First-principles data

Ca5MgW2O12 (space group R3, No. 146) by DFT-r2SCAN -> cell volume per atom 12.6 Å³/atom